Calculated properties

Task: estimate the r2SCAN+rVV10 with HSE06 band edges result for P41212 MgAs4(100) on Fm-3m BaF2(110).
Answer: valence band offset (MgAs4 relative to BaF2) 5.12 eV and conduction band offset (MgAs4 relative to BaF2) -2.32 eV

Task: estimate the r2SCAN+rVV10 with HSE06 band edges result for C2/m SrBi2O4(100) on I-42d SiO2(100).
Answer: valence band offset (SrBi2O4 relative to SiO2) 2.49 eV and conduction band offset (SrBi2O4 relative to SiO2) -1.80 eV

Task: estimate the r2SCAN+rVV10 result for ZnSiAs2 (101) (I-42d)/AgAlS2 (101) (I-42d) (remark: this method missed its lab check).
Answer: valence band offset (ZnSiAs2 relative to AgAlS2) 0.69 eV and conduction band offset (ZnSiAs2 relative to AgAlS2) -0.50 eV

Task: estimate the r2SCAN+rVV10 with HSE06 band edges result for LaAlO3 (110) (Pm-3m)/Cs2GeF6 (110) (Fm-3m).
Answer: valence band offset (LaAlO3 relative to Cs2GeF6) 4.09 eV and conduction band offset (LaAlO3 relative to Cs2GeF6) 0.16 eV

Q: What does r2SCAN+rVV10 with dielectric-dependent hybrid r2SCAN band edges give for BeSe (110) (F-43m)/CuGaS2 (110) (I-42d), lattice match 2 (remark: this method missed its lab check)?
A: The valence band offset (BeSe relative to CuGaS2) is -0.81 eV and the conduction band offset (BeSe relative to CuGaS2) is 0.81 eV.

Task: estimate the r2SCAN+rVV10 with HSE06 band edges result for CsPbCl3 (100) (Pm-3m)/CoAl2O4 (100) (Fd-3m).
Answer: valence band offset (CsPbCl3 relative to CoAl2O4) 1.18 eV

Q: What does r2SCAN+rVV10 with HSE06 band edges give for AgScO2 (0001) (R-3m)/MoSe2 (0001) (P6_3/mmc)?
A: The valence band offset (AgScO2 relative to MoSe2) is 0.38 eV and the conduction band offset (AgScO2 relative to MoSe2) is 2.50 eV.

Task: estimate the r2SCAN+rVV10 with HSE06 band edges result for ZnSnP2 (100) (I-42d)/BaWO4 (001) (I4_1/a).
Answer: valence band offset (ZnSnP2 relative to BaWO4) 2.47 eV and conduction band offset (ZnSnP2 relative to BaWO4) -2.03 eV